PBEsol predicts that RbLaO₂ in R3̄m, rhombohedral has an effective mass of electrons of 0.68 mₑ. MS1 gives BaLa₄Y₄ in I4/mmm, tetragonal (keeping the BaEu₄Y₄ lattice) a calculated energy gap of 0.0 eV. r2SCAN gives GdPd₂Si₂ in I4/mmm, tetragonal (-3% uniaxial deformation along [001]) an atomic volume of 17 Å3/atom. MACE-MPA-0 (machine-learned potential) predicts that ordered Ga₀.₂Al₀.₈P in I4̄m2, tetragonal has an E_form of -0.6 eV atom⁻¹. r2SCAN gives Mg₂SnTe₄ in I4̄2m, tetragonal an E_form of -0.7 eV atom⁻¹. PBEsol gives SrPtF6 in Fm-3m (+3% biaxial strain in the (001) plane) an E_strain of 13.02 meV/atom and a ⟨σ_∥⟩ (tension positive) of 3.274 GPa. HSE06 gives Sc₂S₂Se in Immm, orthorhombic (under +3% shear between [001] and [100]) an average distance from each atom to its closest neighbor of 2.568 Å, a shortest Se nearest-neighbour distance of 2.663 Å and a maximum first-shell bond length around selenium of 2.735 Å. r2SCAN gives Mo4IrRhNi2 in P4/mmm an E_form of -0.1 eV atom⁻¹. PET-OMat-S (machine-learned potential) gives Ge₂Si₁₁C in Imm2, orthorhombic a bulk modulus of 90 GPa. rev-vdW-DF2 predicts that ZrW₂MoSe₃S₅ in Pm, monoclinic (-0.5% uniaxial deformation along [100]) has a N(E) within ~0.4 eV of E_F of 0.316 states/eV per atom, an E_strain of 0.284 meV/atom and a uniaxial stress σ (positive in tension) of -0.841 GPa. M11-L gives SrRhO₆Br in P312, trigonal a calculated energy gap of 1.7 eV. TASK gives Cs₂NaLi₂Br₅ in P1, triclinic (+3% uniaxial deformation along [100]) a calculated E_g (direct) of 7.464 eV.